compound	space group	system	theory	remark	defect formation energy [eV]
Sc$_{3}$Ni$_{8}$In	P3m1, #156	neutral missing Ni atom ($\mathrm{v_{Ni}}$) (site 1 of 4), 36-atom cell, from the pure elements	HSE06	doubtful: it includes the strain energy of another functional's geometry	1.6
TaSn$_{3}$S$_{8}$	P2/m, #10	neutral missing S atom ($\mathrm{v_{S}}$) (site 2 of 4), 24-atom cell, from the pure elements	PET-OMat-S (machine-learned potential)	doubtful: it includes the strain energy of another functional's geometry	1.5
InAsO4	Cmcm	neutral O vacancy (3-fold site), 36-atom cell, from the pure elements	MACE-MPA-0 (machine-learned potential)	-	2.9
Hf$_{3}$Co$_{2}$Ga$_{4}$	P3, #143	neutral missing Ga atom ($\mathrm{v_{Ga}}$) (9-fold site), 27-atom cell, from the pure elements	MS0	doubtful: it includes the strain energy of another functional's geometry	1.9
CaPdSeO$_{6}$	P312, #149	neutral H in an interstitial position ($\mathrm{H_{i}}$), 27-atom cell, from the pure elements	AM05	doubtful: it includes the strain energy of another functional's geometry	0.1
ZrTiSi2Se2	P4mm	neutral Se interstitial, 48-atom cell, from the pure elements	LDA	doubtful: it includes the strain energy of another functional's geometry	4.0
YAg	Pm-3m	neutral Y vacancy, 32-atom cell, Ag-rich	vdW-DF-cx	doubtful: it includes the strain energy of another functional's geometry	1.9
HfZrSe$_{2}$Te$_{2}$	Pm, #6	neutral Se antisite on the Te site ($\mathrm{Se_{Te}}$) (site 1 of 4), 24-atom cell, from the pure elements	MACE-MPA-0 (machine-learned potential)	doubtful: it includes the strain energy of another functional's geometry	-0.7